Computed values

Task: estimate the HSE result for a neutral vacant In site (VIn) in Mg9In4 in #87 (39-atom simulation cell).
Answer: DOS within ~0.4 eV of EF 0.352 states/eV per atom

Task: estimate the PET-OMat-S (machine-learned potential) result for a neutral vacant Rb site (VRb) in CsRb2Ag3Bi2 in #166 (32 atoms per supercell, pure elements as reference).
Answer: energy of formation 1.04 eV

Task: estimate the DFT-LDA result for HgGa2Te2Se2 in #1.
Answer: calculated band-gap energy 0.78 eV

Task: estimate the SevenNet-0 (machine-learned potential) result for the (110) face of Zr3Te in #123 (d_slab = 7.8 Å).
Answer: surface energy per unit area 0.91 J/m^2

Q: What does r²SCAN give for the (100) face of CaTi2WO8 in #12 (d_slab = 10.5 Å)?
A: The calculated direct gap Eg,dir is 2.252 eV.

Q: What does GGA-PBEsol give for a neutral vacant B site (VB) in Zr2MoB6 in #191 (27-atom simulation cell)?
A: The DOS within ~0.4 eV of EF is 0.290 states/eV per atom.

Task: estimate the r²SCAN result for the (10-10) face of Mg6In2Ga in #189 (d_slab = 6.9 Å).
Answer: avg. NN distance rNN 2.903 Å, extent of the slab's atomic coordinates along the surface normal 5.007 Å and minimum interatomic distance 2.809 Å

Task: estimate the GGA-PBEsol result for Nb2VW in P4/mmm (remark: not the ground state; doubtful).
Answer: DOS within ~0.4 eV of EF 1.196 states/eV per atom